- vacant O site in low-density amorphous InGaZnO4 (mass density 5.53 g/cm³), S7 (168-atom structural model): r2SCAN (remark: a learned potential made the glass; not checked against measurements; the RPA puts such levels lower in energy; corrected for the glass's own relaxation) thermodynamic (+2/0) level measured downwards from the conduction band minimum, with the site optimized separately for each charge state -0.22 eV